| Compound | Symmetry | System | Functional | Electron affinity [eV] |
|---|---|---|---|---|
| NaUO3 | Pnma | (100) surface, ending in 2 O over NaO, from the bulk band edges | r²SCAN+U | 2.60 |
| NaAlF4 (sodium tetrafluoroaluminate) | Cmcm | (100)-oriented surface, terminated by NaAlF4 over NaAlF4, from the bulk band edges | HSE06 | 0.40 |